Formula  Symmetry  Case  Method  Remark  E_form [eV per atom]
CrCo2In  Fm-3m  -  PET-OMat-S (machine-learned potential)  -  0.2
WRe4Al  F-43m  -  r2SCAN+SOC  -  0.3
Sc2InAlN4  Pm  -  PET-OMAD-S+D3(BJ) (machine-learned potential)  -  -1.3
Co4NiAg  Amm2  -  vdW-DF-cx  doubtful: it includes the strain energy of another functional's geometry  0.2
Cs2BiSbTe4  Pm  2 + 2 superlattice  DFT-HSE06  -  -0.6
Nb2Mo5W5  P2/c  2 + 2 superlattice  PET-OMat-S (machine-learned potential)  -  0.0
Sc6AsPS4  Pmmn  2 + 2 superlattice  DFT-r2SCAN  -  -2.0
Ti5Cr  P-62m  -  optB88-vdW  doubtful: it includes the strain energy of another functional's geometry  0.1
MgCdAt4  P222_1  2 + 2 superlattice  DFT-r2SCAN  -  -1.0
LaZnSi  I4_1md  -  DFT-PBEsol  -  -0.7
Pd2AlSn  Pmc2_1  1 + 1 superlattice  DFT-HSE06  -  -0.8
Nb2B3  Cmcm  -  DFT-PBEsol  -  -0.8
NbTaCo3Ag  R3m  -  BEEF-vdW  doubtful: it includes the strain energy of another functional's geometry  0.2
TiPd2Al  P6_3/mmc  -  PET-OMAD-S (machine-learned potential)  -  -0.7
Ni4CuAgPb2  P21/m  2 + 2 superlattice  DFT-PBEsol  -  0.1
Fe3AlGe2  P4/mmm  -  DFT-PBEsol  -  -0.2
MnNiSeS  Pmm2  1 + 1 superlattice  RPA@r2SCAN  -  -0.4
TiRhCu2Ni2  P-4m2  2 + 2 superlattice  PET-OMat-S (machine-learned potential)  -  -0.2
FePtAuCu  I-4m2  -  DFT-r2SCAN  -  -0.1
BaAuSn  Pnma  -  r2SCAN+SOC  doubtful: it includes the strain energy of another functional's geometry  -0.8
SrMgNi2Si2  P-3m1  -  SevenNet-0 (machine-learned potential)  -  -0.5
RhPt2AlGa  Cmmm  2 + 2 superlattice  DFT-PBEsol  -  -0.7
MnNi4Cu3  P4/mmm  -  DFT (LDA)  -  0.0
UPt4Sn  F-43m  -  DFT-r2SCAN  -  -0.6